Computed values

monoclinic HfO2, Ti replacing Hf adjacent to S replacing O, net charge 0, at the O lattice position having 4 Hf atoms 2.14 to 2.25 Å away by DFT-r2SCAN (remark: such values missed their lab check, which had only other elements; the frozen core may make Hf's shifts 10 to 20% too large) → Hf 4f binding energy shift relative to defect-free bulk in the initial-state approximation (single atom 3.0 Å from the defect centre) -0.11 eV, Hf 4f binding energy shift relative to defect-free bulk in the initial-state approximation (single atom 3.2 Å from the defect centre) -0.25 eV, Hf 4f binding energy shift relative to defect-free bulk in the initial-state approximation (single atom 3.4 Å from the defect centre) -0.15 eV, Hf 4f binding energy shift relative to defect-free bulk in the initial-state approximation (single atom 3.6 Å from the defect centre) 0.17 eV
an O vacancy in a stack of monoclinic HfO2(001) between Ti3AlC(001) electrodes, 4.3 Å from the electrode's outer plane at interface 2, in the monoclinic HfO2, at a site bonded to 4 Hf, 7.5×10¹³ per cm² by DFT-HSE06 (remark: one site in one model; includes a false magnetism of the electrode; unstable Bader basins) → number of electrons transferred from the defect to the electrode (Bader) -0.03
oxidative addition reaction RhH(CO)3 + PH3 → RhH2(PH2)(CO)3 in the gas phase by transition-state theory with Eckart tunneling on r2SCAN-D4//ωB97X-D3(BJ) (remark: the same calculation in ωB97M-V missed its lab check on rates; may be far slower at low pressure) → log10 of the bimolecular rate constant in cm³/(molecule·s) at 100 °C (high-pressure limit) -12.6, log10 of the bimolecular rate constant in cm³/(molecule·s) at 200 °C (high-pressure limit) -12.8, log10 of the bimolecular rate constant in cm³/(molecule·s) at 300 °C (high-pressure limit) -12.9, log10 of the bimolecular rate constant in cm³/(molecule·s) at 400 °C (high-pressure limit) -13.0
C on O's site near the interface of amorphous HfO2 on amorphous InGaZnO4, 3.1 Å into the amorphous InGaZnO4 from interface 1 by HISS (remark: one site in one model; one charge is only metastable; includes a wider rearrangement of the stack; its depth differs with its charge; the same calculation in HSE06 missed its lab check) → +2/+1 trap level above the valence band edge of amorphous InGaZnO4 6.59 eV
reaction HCOOH* → HCO* + OH* on Rh(211) precovered with 1.7 (MeCp) per nm², A = 1.78 nm² by harmonic transition-state theory on RPBE//rev-vdW-DF2 (remark: the layer has a lower arrangement that the search missed; any barrier to entering the layer is left out) → log10 of the reactive uptake coefficient at 300 °C, excluding site blocking by the layer -5.1
amorphous In-Ga-Zn oxide (In:Ga:Zn = 1:1:2), metal with a share of the trapped electrons at an O vacancy (charge 0) by HSE06 ΔSCF on r2SCAN geometries (remark: not checked against measurements; a learned potential made the glass; some sites may ionize in a larger cell; some sites include a lasting rearrangement of the glass) → avg. ΔBE(Zn 2p) (10 Zn sites, vs. mean Zn BE of the defect-free film) -0.19 eV, minimum Zn 2p core-level shift (CLS) across 10 Zn sites, referenced to the mean Zn binding energy in the defect-free film -0.63 eV, Zn 2p core-level shift (CLS) from the mean Zn 2p BE of the defect-free film, maximum across the 10 sites that are Zn 0.23 eV, 1-sigma scatter of the Zn 2p core-electron binding energy shift (ΔCEBE) across 10 sites where the atom concerned is zinc 0.29 eV
hydroxylated bixbyite In2O3(111) surface with a bridging OH density of 3.4 nm⁻², reaction O-H* + InBr3 → O-InBr2* + HBr (first ligand exchange), surface supercell of 1.78 nm² by transition-state theory on rev-vdW-DF2//r2SCAN+rVV10 (remark: r2SCAN+rVV10 missed its lab check on barriers; the products lie above the transition state; the saddle may be that of another motion) → log10 of the rate constant in s⁻¹ from the adsorbed state at 100 °C -7.6, log10 of the rate constant in s⁻¹ from the adsorbed state at 200 °C -3.0, log10 of the rate constant in s⁻¹ from the adsorbed state at 300 °C 0.0, log10 of the rate constant in s⁻¹ from the adsorbed state at 400 °C 2.2
indium gallium oxide (amorphous, 2 In per 1 Ga), O atom (bonded to 1 In and 2 Ga at 1.85 to 2.11 Å), no defects, quench #5 by HSE06 on r2SCAN geometries (remark: such values missed their lab check; a learned potential made the glass) → electric quadrupole coupling constant C_Q of the O-17 nucleus 5.49 MHz
Al(N(CH3)2)(dmap) adsorbed on Al-terminated Ni2Al3(10-11), dmap: 1-dimethylamino-2-propoxide by r2SCAN+rVV10//rev-vdW-DF2 (remark: the same calculation in rev-vdW-DF2 missed its lab check) → formation energy (reference states: Al(s), CH4(g), H2O(g), NH3(g), H2(g)) 3.10 eV
AlAs, H interstitial defect adjacent to C replacing As, charge state 0, C_3v symmetry by DFT-r2SCAN → bond length r(C–H) at the defect centre (64-site cell, one-point Brillouin-zone sampling) 1.124 Å, total magnetic moment (spin contribution) 0 Bohr magnetons
amorphous HfO2 on single-layer WS2, O atom (bonded to 3 Hf at 2.11 to 2.18 Å; 2.3 Å from the defect's centre; 6.3 Å into the amorphous HfO2 from the other interface) at an O vacancy (charge +2; 6.2 Å into the amorphous HfO2 from the interface) in a stack by HSE06 ΔSCF on HSE06+D3(BJ) geometries (remark: atoms' shifts narrowly missed their lab check; one small model of the interface; includes a wider rearrangement of the stack) → O 1s core-level shift relative to the same atom in the defect-free structure -0.38 eV
α-cristobalite SiO2(101) with 4.9 single silanols per nm², band of the antisymmetric N-C stretch of CH2 bonded to C and N (mixed with the rock of CH3 bonded to C; one mode per cell) at the reacting site after the step O-H* + SiMe3(NEt2) → O-SiMe2(NEt2)* + CH4, 1.6 nm² cell by rev-vdW-DF2 (remark: the product may have lower forms) → mean bond length ⟨r⟩ of the stretching bonds 1.487 Å
amorphous InGaZnO4 of low density (4.75 g/cm³), nearest metal to an H on metal at an O vacancy holding two H (charge 0) by LAK on r2SCAN geometries (remark: such values missed their lab check; a learned potential made the glass; some sites include a lasting rearrangement of the glass) → site-averaged magnitude of the ⁶⁷Zn NMR quadrupolar coupling C_Q (6 such Zn sites) 20.5 MHz, min abs(C_Q) of ⁶⁷Zn over 6 sites where the atom is Zn 8.8 MHz, max abs(C_Q) of ⁶⁷Zn over 6 sites where the atom is Zn 29.8 MHz, SD (1σ) of abs(C_Q) for ⁶⁷Zn over 6 Zn sites 7.8 MHz, mean absolute ⁷¹Ga NQCC (C_Q) across 8 sites where that atom is Ga 19.5 MHz, lowest absolute value of e²qQ/h (C_Q) for ⁷¹Ga among 8 such sites occupied by gallium 5.2 MHz
monoclinic (P21/c) Hf0.5Zr0.5O2 with Al on 6.25% of cation sites and H on 3.12% of anion sites, fully relaxed Hf15Zr15Al2O62H2 supercell, one special quasi-random structure by DFT-r2SCAN (remark: not checked against measurements) → smallest pseudocubic lattice constant 5.137 Å, second-longest pseudocubic lattice parameter 5.161 Å, max(a_pc, b_pc, c_pc) 5.298 Å
ZrO2 (polar orthorhombic, No. 29) doped with Zn and Mo on 6.25% and 6.25% of the cation sites respectively, fully relaxed Zr28Zn2Mo2O64 supercell, one special quasi-random structure by DFT-HSE06 (remark: not checked against measurements) → average high-frequency dielectric constant ε_∞ 4.76
near-surface diffusion of O away from the bulk in Si/Ti-terminated Ti5Si3(0001), 2.1 O nm⁻², initial state: lowest-energy site 2.15–4.3 Å deep, final state: lowest-energy site ≤ 2.15 Å deep by rev-vdW-DF2 + harmonic transition-state theory (remark: not checked against measurements) → log10 k (k in s⁻¹) at 200 °C -15.8, log10 k (k in s⁻¹) at 300 °C -10.8, log10 k (k in s⁻¹) at 400 °C -7.3
the aqueous cleavage of the Si-O bond of Si(CH3)2-O in the ring Si(CH3)2O(SiH2O) (a cluster model of a low-k organosilicate) by HF, 3 further explicit waters, etchant at 1 mol/L, associative path by DLPNO-CCSD(T)/CBS//B3LYP-D4 plus ωB97M-V/SMD solvation (remark: this method missed its lab check) → ΔG(separated reactants → reactant complex) at 25 °C 27.0 kJ mol⁻¹, relative Gibbs energy of the post-reaction complex (25 °C, separated reactants as zero) -93.9 kJ mol⁻¹
indium zinc oxide (amorphous, 1 In per 3 Zn), Zn atom (bonded to 4 O at 1.90 to 2.03 Å) (the higher in coupling of 2 such), no defects, quench #7 by HSE06 on r2SCAN geometries (remark: such values missed their lab check; a learned potential made the glass; the sign means little, as η is near 1) → ⁶⁷Zn quadrupolar coupling constant C_Q 17.3 MHz
bare θ-TaN(0001), ending in Ta, surface Ta atom (bonded to 3 N, and to Mo of the adsorbate; level with the adsorbate-free surface's top heavy atom) beside reacted MoCl5 (split into Cl2Mo (on Ta) and 3 × Cl (on Ta)), coverage 1.12 per nm² by r2SCAN on r2SCAN+rVV10 geometries (remark: the surface is metastable, as it has a lower form; other products may be lower) → Bader charge on Ta in the ground state 0.85 e, atoms-in-molecules (AIM) charge on Ta with the core vacancy present and its charge counted 0.13 e
reaction Al(CH3)3* → Al(CH3)2* + CH3* on Al-terminated RuAl(100) whose surface already holds 6.5 CH3 per nm², A = 1.07 nm² by harmonic transition-state theory on optB88-vdW//rev-vdW-DF2 (remark: the same calculation in rev-vdW-DF2 missed its lab check on clean surfaces' barriers; the layer rearranges into a higher form than its reference, and a lower one may exist; an adsorbed state may be short-lived; only an estimate, as no saddle converged) → lg(k_rev/s⁻¹) at 300 °C, site-normalised, unit coverages 6.1
atomic boron adsorbed on the silicon-terminated (011) surface of PtSi, axes b < a < c, 1.3 B atoms/nm², most stable site by r2SCAN+rVV10 on rescaled rev-vdW-DF2 geometries (remark: the same calculation in rev-vdW-DF2 missed its lab check on pure metals; metastable, as a structure with a displaced host atom lies lower) → energy change on dissociating gaseous BH3 into one B adatom and 3/2 H2(g) (negative if energy is released) 0.34 eV
MeOH adsorbed on bare WC(0001), ending in W, coverage 1.14 per nm², intact by r2SCAN+rVV10 → surface preparation energy (distortion to the adsorption geometry) 0.06 eV, adsorbate deformation energy 0.02 eV, ΔE_int of the deformed adsorbate and slab -1.09 eV, E_c^nl contribution to E_ads -0.24 eV, adsorption-induced change in zero-point energy 0.05 eV, highest harmonic wavenumber of the adsorbate 3679 1/cm
gas-phase dissociation TiH(NHMe)3 → Ti(NHMe)3 + H by CCSD(T)//ωB97X-D3(BJ) (remark: not checked against measurements) → bond strength (BDE, 0 K) 2.88 eV
thermal ALD of Ni on an Ni(111) substrate with sequential Ni(CH2CHCH2)Cp, HI and H2 exposures in that order, doses: 10 Pa for 2 s then 100 Pa for 10 s then 100 Pa for 10 s, with 5 s purges by a mean-field microkinetic model on r2SCAN+rVV10//rev-vdW-DF2 (worse than guessing on published processes) (remark: this model missed its lab check; the model has no sink for the precursor's carbon, so any that stays limits growth) → ALD window lower temperature limit, 50–400 °C scan 250 °C
4H-SiC [P63mc], interstitial Mo, 4H polytype, charge +1, spin 1/2, about C3v symmetry, nucleus: Si with 4 C at 1.88 to 1.89 Å, 3.67 Å from the atom with the most spin, mean of 3 alike by DFT-HSE06 (remark: the isotropic part lacks core polarization) → ²⁹Si isotropic hf coupling (A_xx + A_yy + A_zz)/3 -10.0 MHz, axial component b of the ²⁹Si hyperfine tensor (A∥ = a + 2b) -1.19 MHz
gallium zinc oxide (amorphous, 2 Ga per 1 Zn), H atom (neighbours Zn at 1.76 Å (which has 3 O), Ga at 1.80 Å (3 O); nearest O at 2.64 and 2.67 Å) at an O vacancy holding one H (charge 0; as H on metal; the missing O was bonded to 2 Ga and 1 Zn; nearest metals Ga at 1.8 Å, Zn at 2.0 Å, Ga at 2.4 Å, Ga at 2.6 Å and Zn at 3.2 Å) by DFT-r2SCAN (remark: not checked against measurements; a learned potential made the glass; it may ionize in a larger cell; this form is never the stable one in HSE06) → one-third of the trace of the ¹H hyperfine tensor 105 MHz, ¹H HFCC (smallest-magnitude principal component) 99.0 MHz, ¹H A-tensor principal value (middle by absolute value) 100 MHz, largest-magnitude principal value of the ¹H hyperfine tensor 115 MHz
an O vacancy in amorphous Ga-Zn oxide (Ga:Zn = 1:2), mean over 4 sites with 2 Ga + 1 Zn around the O site by DFT-HSE06 (remark: a learned potential made the glass; not checked against measurements; the RPA puts such levels lower in energy) → (2+/0) charge transition level below the CBM -0.05 eV, E_c − E(+2/0), both charge states taken after any downhill hop -0.02 eV
amorphous In-Ga-Zn-O (In:Ga:Zn = 1:2:1), O atom (bonded to 2 Ga and 1 Zn at 1.87 to 1.93 Å), no defects, quench #7 by DFT-r2SCAN (remark: such values missed their lab check; a learned potential made the glass) → electric quadrupole coupling constant C_Q of the O-17 nucleus 4.82 MHz, asymmetry parameter of the nuclear quadrupole interaction 0.59
zinc-blende BN, C replacing N adjacent to C replacing N, charge +1, spin 1/2, about C2v symmetry, nucleus: B with 3 N at 1.56 to 1.57 Å and 1 C at 1.57 Å, 1.57 Å from the atom with the most spin, mean of 4 alike by r2SCAN on HSE06 geometries → ¹¹B quadrupolar coupling constant C_Q -1.13 MHz, N↑ − N↓ in the atom's Voronoi cell 0.002 electrons
zircon-type HfSiO4, O-site vacancy adjacent to Ti replacing Hf, charge +1, spin 1/2, about Cs symmetry, nucleus: Si with 4 O at 1.63 to 1.65 Å, 3.56 Å from the atom with the most spin by r2SCAN on HSE06 geometries (remark: the isotropic part lacks core polarization) → ²⁹Si isotropic hf coupling (A_xx + A_yy + A_zz)/3 -11.4 MHz, axial component b of the ²⁹Si hyperfine tensor (A∥ = a + 2b) -0.73 MHz
H/Si(001)-(2×1) (fully covered apart from the reacting sites), band of the umbrella of GeH3 bonded to Ge (one mode per cell) at the reacting site after the step GeH4(g) → GeH3* + H* (at the two atoms of one dimer (bare Si and bare Ge)), simulation cell of 2.4 nm² by rev-vdW-DF2 (remark: not checked against measurements; the product may have lower forms) → I_IR per cell (E ⊥ surface) 110 km/mol
transition state of the gas-phase protolysis Rh(cod)Cp + PH3 → Rh(PH2)(cod) + CpH, singlet path; cod: 1,5-cyclooctadiene by ωB97X-D3(BJ) → imaginary frequency magnitude 1154 1/cm, C–P bond length (additional bond between the reactants) 3.03 Å, C-P Mayer bond order (extra bond between the reactants) 0.12, total Hirshfeld charge of the reactant 1 fragment 0.01 e